Calculated properties

monoclinic ZnMoO₄ [No. 13] was studied in r2SCAN with independent particles and HSE06's gap, at long wavelengths, where its long-wave birefringence by independent particles equals 0.195 and its long-wave refractive index by independent particles equals 2.32. CuSbTeSe [P63mc] was studied in r2SCAN with independent particles and HSE06's gap, at long wavelengths, where its long-wave birefringence by independent particles equals 0.727 and its long-wave refractive index by independent particles equals 4.68. TaW2ReS8 [Amm2] was studied in r2SCAN with independent particles and HSE06's gap, at long wavelengths, where its long-wave birefringence by independent particles equals 0.672 and its long-wave refractive index by independent particles equals 3.17. rhombohedral CuGeSbTeSe₂ [No. 160] was studied in r2SCAN with independent particles and HSE06's gap, at long wavelengths, where its long-wave birefringence by independent particles equals 1.119 and its long-wave refractive index by independent particles equals 5.71. monoclinic LiCuB₃N₃I₂ [No. 3] was studied in r2SCAN+rVV10 with independent particles and HSE06's gap, at long wavelengths, where its long-wave birefringence by independent particles equals 0.118 and its long-wave refractive index by independent particles equals 1.95. Within r2SCAN+rVV10 with independent particles and HSE06's gap, at long wavelengths, hexagonal LiVS₂ [No. 194] is found to have a long-wave birefringence by independent particles of 0.985 and a long-wave refractive index by independent particles of 3.25. Within r2SCAN with independent particles and HSE06's gap, at long wavelengths, LuBi3O6 [Ia-3] is found to have a long-wave birefringence by independent particles of 0.000 and a long-wave refractive index by independent particles of 2.37. trirutile V₂WO₆ was studied in an independent-particle absorption spectrum (r2SCAN, shifted to HSE06's gap), where its long-wave birefringence by independent particles equals 0.074, its spread of the onset of absorption between polarisations equals 0.10 eV, its long-wave refractive index by independent particles equals 2.78, its electronic permittivity by independent particles equals 7.74, its limiting solar efficiency of a film 50 nm thick equals 12.9 % and its theoretical height of the onset of absorption above the band gap equals 0.08 eV. Ba2FeScO6 [P63mc] was studied in r2SCAN+U with independent particles and r2SCAN+U's gap, at long wavelengths, where its long-wave birefringence by independent particles equals 0.120 and its long-wave refractive index by independent particles equals 2.56. tetragonal DyHS [No. 129] was studied in r2SCAN+rVV10 with independent particles and HSE06's gap, at long wavelengths, where its long-wave birefringence by independent particles equals 0.055 and its long-wave refractive index by independent particles equals 2.67. hexagonal AlNbO₃ [No. 187] was studied in r2SCAN+rVV10 with independent particles and HSE06's gap, at long wavelengths, where its long-wave birefringence by independent particles equals 0.879 and its long-wave refractive index by independent particles equals 2.64. Within r2SCAN with independent particles and HSE06's gap, at long wavelengths, beta-GaSe is found to have a long-wave birefringence by independent particles of 0.015 and a long-wave refractive index by independent particles of 2.73. Experimentally, GaSe (phase not stated) has a size of the birefringence of 0.35 (at 1000 nm, approximate value) and a refractive index of 2.6 (mid-infrared). wulfenite (PbMoO₄) was studied in r2SCAN with independent particles and HSE06's gap, at long wavelengths, where its long-wave birefringence by independent particles equals 0.081 and its long-wave refractive index by independent particles equals 2.27. Experimentally, PbMoO4 (I41/a) has a size of the birefringence of 0.121 (wulfenite, at 589 nm, uniaxial negative) and a refractive index of 2.26 (scheelite, single crystal, 298 K). orthorhombic InMoTe₂Br [No. 29] was studied in r2SCAN+rVV10 with independent particles and HSE06's gap, at long wavelengths, where its long-wave birefringence by independent particles equals 0.395 and its long-wave refractive index by independent particles equals 3.32. Within r2SCAN+rVV10 with independent particles and HSE06's gap, at long wavelengths, Zn9Ga4Te11 [Pmm2] is found to have a long-wave birefringence by independent particles of 0.036 and a long-wave refractive index by independent particles of 2.98. Within r2SCAN+rVV10 with independent particles and HSE06's gap, at long wavelengths, monoclinic Cu₂CdSiTeSe₃ [No. 8] is found to have a long-wave birefringence by independent particles of 0.088 and a long-wave refractive index by independent particles of 2.85.